Crystal  Symmetry  Method  Result
Al2 Ca3 Si2  Immm  r2SCAN meta-GGA  interband part of Im ε(ω) at a photon energy of 0.5 eV 2.9; interband part of Im ε(ω) at a photon energy of 0.75 eV 7.1; interband part of Im ε(ω) at a photon energy of 1 eV 12; interband part of Im ε(ω) at a photon energy of 1.25 eV 11; interband part of Im ε(ω) at a photon energy of 1.5 eV 8.4; interband part of Im ε(ω) at a photon energy of 2 eV 15
B1 Co1 N1 Zr1  P4/nmm  r2SCAN meta-GGA  interband part of Im ε(ω) at a photon energy of 0.5 eV 10; interband part of Im ε(ω) at a photon energy of 0.75 eV 17; interband part of Im ε(ω) at a photon energy of 1 eV 7.9; interband part of Im ε(ω) at a photon energy of 1.25 eV 10; interband part of Im ε(ω) at a photon energy of 1.5 eV 11; interband part of Im ε(ω) at a photon energy of 2 eV 17
Ir1 V1  Cmcm  r2SCAN meta-GGA  interband part of Im ε(ω) at a photon energy of 0.5 eV 30; interband part of Im ε(ω) at a photon energy of 0.75 eV 45; interband part of Im ε(ω) at a photon energy of 1 eV 43; interband part of Im ε(ω) at a photon energy of 1.25 eV 46; interband part of Im ε(ω) at a photon energy of 1.5 eV 51; interband part of Im ε(ω) at a photon energy of 2 eV 45
Cr1 Mn4 Ti3  P4/mmm  r2SCAN meta-GGA  interband part of Im ε(ω) at a photon energy of 3 eV 18; interband part of Im ε(ω) at a photon energy of 5 eV 11
In1 Mg2 Sr1  P4/nmm  r2SCAN meta-GGA  interband part of Im ε(ω) at a photon energy of 0.5 eV 24; interband part of Im ε(ω) at a photon energy of 0.75 eV 26; interband part of Im ε(ω) at a photon energy of 1 eV 38; interband part of Im ε(ω) at a photon energy of 1.25 eV 41; interband part of Im ε(ω) at a photon energy of 1.5 eV 31; interband part of Im ε(ω) at a photon energy of 2 eV 21
In4 Rh1 Yb1  Pmma  r2SCAN meta-GGA  interband part of Im ε(ω) at a photon energy of 3 eV 15; interband part of Im ε(ω) at a photon energy of 5 eV 6.7
La2 Pd1 Rh1  Amm2  r2SCAN meta-GGA  interband part of Im ε(ω) at a photon energy of 3 eV 14; interband part of Im ε(ω) at a photon energy of 5 eV 7.7
Ga2 Sb1 Y5  I4/mcm  r2SCAN meta-GGA  interband part of Im ε(ω) at a photon energy of 3 eV 9.7; interband part of Im ε(ω) at a photon energy of 5 eV 7.7
LuRhIn5  P4/mmm  r2SCAN meta-GGA  interband part of Im ε(ω) at a photon energy of 0.5 eV 34; interband part of Im ε(ω) at a photon energy of 0.75 eV 32; interband part of Im ε(ω) at a photon energy of 1 eV 32; interband part of Im ε(ω) at a photon energy of 1.25 eV 28; interband part of Im ε(ω) at a photon energy of 1.5 eV 28; interband part of Im ε(ω) at a photon energy of 2 eV 26
Sc4RhAu2Zn  R-3m  r2SCAN meta-GGA  interband part of Im ε(ω) at a photon energy of 3 eV 9.2; interband part of Im ε(ω) at a photon energy of 5 eV 8.4
URu2Rh  P4/mmm  r2SCAN meta-GGA  interband part of Im ε(ω) at a photon energy of 0.5 eV 44; interband part of Im ε(ω) at a photon energy of 0.75 eV 54; interband part of Im ε(ω) at a photon energy of 1 eV 53; interband part of Im ε(ω) at a photon energy of 1.25 eV 54; interband part of Im ε(ω) at a photon energy of 1.5 eV 44; interband part of Im ε(ω) at a photon energy of 2 eV 40
Ba2 Cu1 In7  P-4m2  r2SCAN meta-GGA  interband part of Im ε(ω) at a photon energy of 3 eV 13; interband part of Im ε(ω) at a photon energy of 5 eV 4.5